DFT results

clean Mo(110), MoCl5 adsorbed on a full inhibitor layer of 2,2,6,6-tetramethyl-3,5-heptanedione (enol) (bound by Hthd → C11H19O2* + ½ H2; 1.3 per nm²), surface cell area 1.54 nm² / r2SCAN+rVV10 / shortest adsorbate–surface Cl–Mo distance (Cl of the adsorbate, Mo of the surface) 2.47 angstrom / closest Mo···Mo contact between the adsorbed molecule and the surface 2.57 angstrom / vertical distance of the precursor's Mo above the undisturbed layer's highest heavy atom -2.4 angstrom / Q_Bader(adsorbate) -2.11 e
amorphous MoO3 surface bearing 4.1 OH groups per square nanometer, a model of the native oxide on Mo metal, MoCl5 adsorbed on a full inhibitor layer of ethanol (bound by EtOH + OH* → C2H5O* + H2O; 3.4 per nm²), surface cell area 1.46 nm² / r2SCAN+rVV10 (remark: one patch of a glass that a learned potential made) / shortest adsorbate–surface Cl–Mo distance (Cl of the adsorbate, Mo of the surface) 2.53 angstrom / shortest adsorbate–surface Mo–O distance (Mo of the adsorbate, O of the surface) 1.82 angstrom / vertical distance of the precursor's Mo above the undisturbed layer's highest heavy atom 0.7 angstrom / Q_Bader(adsorbate) -0.29 e